DFT results

Formula & Case & Functional & Remark & VBO vs. wurtzite phase, anion-site alignment [eV] & E$_{CBM}$ − E$_{CBM}$(wurtzite), aligned at the anions [eV] \\
\hline
zinc blende AlN co-doped with 4.17% Be and 4.17% Zr on the cation sites & stress-free, one quasi-random Al44Be2Zr2N48 cell & HSE06 on r²SCAN+rVV10 geometries & not checked against measurements & 0.16 & -1.05 \\
B1-phase AlN with Mg occupying 12.5% and Hf occupying 12.5% of cation sites & stress-free, one quasi-random Al36Mg6Hf6N48 cell & HSE06 on r²SCAN+rVV10 geometries & not checked against measurements & 0.08 & -0.49 \\
NaCl-type AlN with magnesium substituting for 12.5% of the cations and charge-balancing vacancies at 4.17% of the nitrogen positions & stress-free, one quasi-random Al42Mg6N46 cell & HSE06 on r²SCAN+rVV10 geometries & not checked against measurements & 0.51 & 0.65 \\